Computed values

Within HSE06, a neutral Si-site vacancy (next to 8 Mo and 2 Si) in monoclinic Mo9NiSi6 (C2) (32-atom cell) is found to have an electronic density of states near the Fermi level (within about 0.4 eV) of 0.411 states/eV per atom. Within r2SCAN, BaAuNiSn2 (P4/nmm) (remark: doubtful) is found to have an electronic density of states near the Fermi level (within about 0.2 eV) of 0.465 states/eV per atom.